Computed values

| Compound | Symmetry | Functional | Result |
|---|---|---|---|
| Ca4Pu3RuN8 | R-3m | r2SCAN meta-GGA | mean Bader atomic volume of calcium 11.9 Å³; mean Bader atomic volume of plutonium 15.9 Å³; mean Bader atomic volume of ruthenium 15.0 Å³; mean Bader atomic volume of nitrogen 14.0 Å³ |
| Cl6 Cr1 Rh1 | C2 | r2SCAN+U+rVV10 | mean Bader atomic volume of chromium 9.0 Å³; mean Bader atomic volume of rhodium 13.1 Å³; mean Bader atomic volume of chlorine 25.6 Å³ |
| Ba2 Ga3 Si1 | Fmmm | r2SCAN meta-GGA | mean Bader atomic volume of barium 29.2 Å³; mean Bader atomic volume of gallium 26.5 Å³; mean Bader atomic volume of silicon 29.3 Å³ |
| Ba3 In3 Sn8 | Immm | r2SCAN meta-GGA | mean Bader atomic volume of barium 29.7 Å³; mean Bader atomic volume of indium 29.1 Å³; mean Bader atomic volume of tin 33.6 Å³ |
| Hf5 Si4 | P4_12_12 | r2SCAN meta-GGA | mean Bader atomic volume of hafnium 14.8 Å³; mean Bader atomic volume of silicon 21.2 Å³ |
| C1 P1 Ti1 V1 | P6_3mc | r2SCAN meta-GGA | mean Bader atomic volume of titanium 8.5 Å³; mean Bader atomic volume of vanadium 8.4 Å³; mean Bader atomic volume of carbon 12.1 Å³; mean Bader atomic volume of phosphorus 17.9 Å³ |
| Ca1 Ir1 Sr3 | C2/c | r2SCAN+rVV10 | mean Bader atomic volume of strontium 37.5 Å³; mean Bader atomic volume of calcium 34.9 Å³; mean Bader atomic volume of iridium 60.0 Å³ |
| Mo1 Nb2 Te6 | C2/m | r2SCAN+rVV10 | mean Bader atomic volume of niobium 14.9 Å³; mean Bader atomic volume of molybdenum 16.9 Å³; mean Bader atomic volume of tellurium 32.6 Å³ |
| Al1 In2 Pd4 Y1 | R-3m | r2SCAN meta-GGA | mean Bader atomic volume of yttrium 14.5 Å³; mean Bader atomic volume of palladium 21.0 Å³; mean Bader atomic volume of indium 17.8 Å³; mean Bader atomic volume of aluminum 8.2 Å³ |
| NbWFe4 | F-43m | r2SCAN meta-GGA | mean Bader atomic volume of niobium 13.8 Å³; mean Bader atomic volume of tungsten 17.8 Å³; mean Bader atomic volume of iron 11.9 Å³ |
| Cu1 Ni1 Sn1 Y1 | F-43m | r2SCAN meta-GGA | mean Bader atomic volume of yttrium 14.2 Å³; mean Bader atomic volume of nickel 16.6 Å³; mean Bader atomic volume of copper 15.6 Å³; mean Bader atomic volume of tin 22.4 Å³ |
| Cl4 F2 Hf1 Rb2 | C2/m | r2SCAN+rVV10 | mean Bader atomic volume of rubidium 26.6 Å³; mean Bader atomic volume of hafnium 10.8 Å³; mean Bader atomic volume of chlorine 30.5 Å³; mean Bader atomic volume of fluorine 17.1 Å³ |
| Ag1 S8 V4 | Pm | r2SCAN+rVV10 | mean Bader atomic volume of silver 21.7 Å³; mean Bader atomic volume of vanadium 8.9 Å³; mean Bader atomic volume of sulfur 21.7 Å³ |
| C9H10NO12Tb | P-1 | r2SCAN+rVV10 | mean Bader atomic volume of nitrogen 12.2 Å³; mean Bader atomic volume of hydrogen 2.2 Å³; mean Bader atomic volume of terbium 13.2 Å³; mean Bader atomic volume of carbon 7.1 Å³; mean Bader atomic volume of oxygen 16.8 Å³ |
| Au2 Ba2 Zn15 | R-3m | r2SCAN meta-GGA | mean Bader atomic volume of barium 24.7 Å³; mean Bader atomic volume of gold 21.8 Å³; mean Bader atomic volume of zinc 16.3 Å³ |
| CuNiS2 | I-42d | r2SCAN meta-GGA | mean Bader atomic volume of copper 12.7 Å³; mean Bader atomic volume of nickel 11.9 Å³; mean Bader atomic volume of sulfur 21.4 Å³ |
| As1 Co1 Ni1 | Amm2 | r2SCAN meta-GGA | mean Bader atomic volume of cobalt 10.9 Å³; mean Bader atomic volume of nickel 10.7 Å³; mean Bader atomic volume of arsenic 15.0 Å³ |
| BeZrTe | Cmmm | r2SCAN+rVV10 | mean Bader atomic volume of beryllium 6.7 Å³; mean Bader atomic volume of zirconium 15.8 Å³; mean Bader atomic volume of tellurium 40.7 Å³ |
| Ir4 Mn1 Si3 Zr2 | P-4m2 | r2SCAN meta-GGA | mean Bader atomic volume of zirconium 14.1 Å³; mean Bader atomic volume of manganese 10.5 Å³; mean Bader atomic volume of iridium 22.9 Å³; mean Bader atomic volume of silicon 9.4 Å³ |
| Ga2 V2 Zr1 | I4/mmm | r2SCAN meta-GGA | mean Bader atomic volume of zirconium 15.4 Å³; mean Bader atomic volume of vanadium 13.4 Å³; mean Bader atomic volume of gallium 19.7 Å³ |
| Cl8 Cs3 Hg2 K1 | P-3m1 | r2SCAN+rVV10 | mean Bader atomic volume of cesium 41.5 Å³; mean Bader atomic volume of potassium 18.8 Å³; mean Bader atomic volume of mercury 25.2 Å³; mean Bader atomic volume of chlorine 36.5 Å³ |
| Al1 Ge8 Y4 | Pmm2 | r2SCAN meta-GGA | mean Bader atomic volume of yttrium 16.0 Å³; mean Bader atomic volume of aluminum 8.5 Å³; mean Bader atomic volume of germanium 25.0 Å³ |
| Y2MoO6 | C2/c | r2SCAN meta-GGA | mean Bader atomic volume of yttrium 12.2 Å³; mean Bader atomic volume of molybdenum 9.3 Å³; mean Bader atomic volume of oxygen 13.5 Å³ |
| antifluorite Rb2O | Fm-3m | r2SCAN+rVV10 | mean Bader atomic volume of rubidium 26.3 Å³; mean Bader atomic volume of oxygen 21.6 Å³ |
| Au1 Ga1 Nb1 | P2_1/m | r2SCAN meta-GGA | mean Bader atomic volume of niobium 16.0 Å³; mean Bader atomic volume of gold 19.6 Å³; mean Bader atomic volume of gallium 15.2 Å³ |
| C10H18N4O6 | P-1 | r2SCAN+rVV10 | mean Bader atomic volume of carbon 6.6 Å³; mean Bader atomic volume of hydrogen 4.9 Å³; mean Bader atomic volume of oxygen 16.8 Å³; mean Bader atomic volume of nitrogen 13.6 Å³ |
| Al1 Fe1 Ni1 V1 | F-43m | r2SCAN meta-GGA | mean Bader atomic volume of vanadium 9.8 Å³; mean Bader atomic volume of iron 16.1 Å³; mean Bader atomic volume of nickel 15.5 Å³; mean Bader atomic volume of aluminum 5.9 Å³ |
| Fr1 I4 Rb3 | Cmmm | r2SCAN+rVV10 | mean Bader atomic volume of francium 46.2 Å³; mean Bader atomic volume of rubidium 31.5 Å³; mean Bader atomic volume of iodine 64.5 Å³ |
| B1 Cr1 Ta1 | Pnma | r2SCAN meta-GGA | mean Bader atomic volume of tantalum 12.9 Å³; mean Bader atomic volume of chromium 10.3 Å³; mean Bader atomic volume of boron 10.8 Å³ |
| MnFe3Sb2(PO4)6 | P1 | r2SCAN+U | mean Bader atomic volume of manganese 9.2 Å³; mean Bader atomic volume of iron 7.8 Å³; mean Bader atomic volume of antimony 19.8 Å³; mean Bader atomic volume of phosphorus 2.8 Å³; mean Bader atomic volume of oxygen 15.7 Å³ |
| Al1 Ta5 | Cmmm | r2SCAN meta-GGA | mean Bader atomic volume of tantalum 18.3 Å³; mean Bader atomic volume of aluminum 14.4 Å³ |
| Mg1 Pt4 Sr2 Zn3 | P-4m2 | r2SCAN meta-GGA | mean Bader atomic volume of strontium 18.0 Å³; mean Bader atomic volume of magnesium 6.3 Å³; mean Bader atomic volume of platinum 27.8 Å³; mean Bader atomic volume of zinc 14.7 Å³ |